Calculated properties

CuGeAsTe (space group Pca21) was studied in r2SCANh, where its formation energy from the elements equals -0.1 eV atom⁻¹.

Pb3Fe2Te2O12 (space group Cc) was studied in r2SCAN+U, where its formation energy from the elements equals -1.4 eV atom⁻¹.

Within r2SCAN, Li2PdO3 (space group C2/m) is found to have a formation energy from the elements of -1.4 eV atom⁻¹.

Within r2SCAN, LaHf3N4 (space group P63/mmc) is found to have a formation energy from the elements of -1.8 eV atom⁻¹.